Calculated properties

[WC] Sc2Y [P-3m1], Zr at the Y position (Zr_Y), 1 of 9 replaced (remark: doubtful: it includes the strain energy of another functional's geometry): energy of substitution = 0.0 eV
[DFT (r2SCAN)] Ru2B3 [P6_3/mmc], Y at the Ru position (Y_Ru), dopant: Y, 6.25%: density of states N(E) averaged over approximately E_F ± 0.4 eV = 0.236 states/eV per atom
[DFT (r2SCAN)] Mg2PdAu8 [C2/m]: cell volume per atom = 17 Å3/atom
[DFT (r2SCAN)] GeSi11 [R3], neutral interstitial H (H_i), simulation box of 48 atoms (remark: doubtful: the moment doesn't fit the electron count, so bands are partly filled on this k-mesh): total spin moment m_s of the cell = 0.725 Bohr magnetons, highest spin magnetic moment among all atomic sites = 0.034 Bohr magnetons
[DFT (r2SCAN)] PtNb, (100)-oriented slab, ~9 Å thick, outermost Nb replaced by V: density of states N(E) averaged over approximately E_F ± 0.2 eV = 0.864 states/eV per atom, spin polarisation near the Fermi level = 22.33 %, highest spin magnetic moment among all atomic sites = 2.276 Bohr magnetons
[DFT (r2SCAN)] Sr2Si3 [Cmcm]: enthalpy of formation = -0.4 eV atom⁻¹
[r2SCAN+rVV10] Mn3Cr3O8 [C2/m], Ta at the Cr position (Ta_Cr) (site 1 of 2), 1 of 6 replaced (remark: not the ground state): calculated E_gap (HOMO-LUMO) = 0.087 eV
[DFT (r2SCAN)] TlLi2 [Cmcm], Cd at the Tl position (Cd_Tl), 1 of 12 replaced: density of states N(E) averaged over approximately E_F ± 0.4 eV = 0.280 states/eV per atom
[PET-OMat-S (machine-learned potential)] MoNb2Ge6 [C222] (remark: without LO-TO splitting): highest optical phonon frequency at Γ = 260 cm^-1
[r2SCAN+SOC] TaNbMo6 [P4/mmm], neutral Nb-on-Mo antisite (site 3 of 3), 32-atom cell, from the pure elements: defect formation energy = 0.1 eV
[DFT (r2SCAN)] Bi2Sr3Ba3SbCl3 [Cm] (remark: doubtful): m_e* = 0.45 m₀
[hybrid DFT (HSE06)] MgPd2Zn [I4/mmm], neutral Mg-on-Zn antisite, 32-atom cell, from the pure elements (remark: doubtful: it includes the strain energy of another functional's geometry): defect formation energy = -0.1 eV
[DFT-PBEsol] MnSr2O3Cl [P4/nmm], (100)-oriented surface, 7.7 Å thick film: E_vac − E_VBM = 3.3 eV
[DFT (r2SCAN)] ReWS4 [Cm], 2D sheet, 1-layer-thick film: density of states N(E) averaged over approximately E_F ± 0.2 eV = 0.511 states/eV per atom
[DFT-PBEsol] wurtzite MgSe [P63mc], C substituting for Se, 1 in 24 (remark: doubtful: differences from other cells or methods may come from unequal k-meshes, smearings or other settings): highest spin magnetic moment among all atomic sites = 1.078 Bohr magnetons
[rev-vdW-DF2] PtHf2S2Te4 [Cm]: enthalpy of formation = -0.8 eV atom⁻¹
[DFT-PBEsol] YCaO2Cl [C2/m], (010)-oriented surface, 7.9 Å thick film: calculated E_g = 3.6 eV
[DFT (r2SCAN)] B1 cadmium(II) sulfide, Fe at the Cd position (Fe_Cd), 1 of 27 replaced (remark: doubtful): energy of substitution = 1.1 eV
[DFT (LDA)] Pb3Sn2SeTe4 [Imm2] (remark: doubtful: it includes the strain energy of another functional's geometry): enthalpy of formation = -0.3 eV atom⁻¹
[r2SCANh] HfMgN2 [Fdd2]: optical transition energy (median) = 7.623 eV
[DFT-PBEsol] L12 TaCo3 [Pm-3m], Sr substituting for Ta, 1 in 8: energy of substitution = 5.2 eV
[r2SCAN+D3(BJ)-ATM] CuLuO2 [P6_3/mmc], Ti at the Lu position (Ti_Lu), 1 of 8 replaced (remark: doubtful: the run may have ended in a false, metastable or unconverged electronic or spin state): energy of substitution = 2.5 eV
[DFT-PBEsol] Pt2Ge [P31m], Pb at the Pt position (Pb_Pt) (11-fold site), 1 of 18 replaced: density of states N(E) averaged over approximately E_F ± 0.4 eV = 0.229 states/eV per atom
[DFT (r2SCAN)] Sr3Ga2O6 [I4/mmm]: hole effective mass (harmonic mean over directions) = 1.120 m₀
[DFT (r2SCAN)] CuAgLaGe2 [I-4m2], (100)-oriented surface, 8.5 Å thick film: surface energy σ = 1.3 J m⁻²
[HSEsol] BaSeS [Cmcm], 2D sheet, 2 layers thick: calculated E_g = 1.9 eV
[DFT-PBEsol] SnCuAg2Se4 [I-42m], (100)-oriented surface, 14.2 Å thick film: work function φ = 5.0 eV
[PET-OMat-S (machine-learned potential)] Sr2MgCd3Sb2Bi2 [Cm]: enthalpy of formation = -0.5 eV atom⁻¹
[hybrid DFT (HSE06)] IrMn3Nb2 [P6_3/mmc], neutral Ir antisite on the Mn site (Ir_Mn), 36 atoms per supercell, pure elements as reference (remark: doubtful: it includes the strain energy of another functional's geometry): defect formation energy = -2.6 eV
[vdW-DF3-opt1] SnAg4La5 [P4/mmm], (101)-oriented surface, 14.6 Å thick film (remark: doubtful: it includes the strain energy of another functional's geometry): surface energy σ = 1.1 J m⁻²
[DFT (r2SCAN)] Ni7Pd [R-3m], (11-20)-oriented surface, 6.3 Å thick film: surface energy σ = 2.2 J m⁻²
[DFT (r2SCAN)] IrGe [Pnma], (100)-oriented surface, 8.3 Å thick film: nearest-neighbor distance averaged over all atoms = 2.443 Å, distance between the top and bottom atomic planes of the slab = 7.326 Å, closest atom–atom distance = 2.420 Å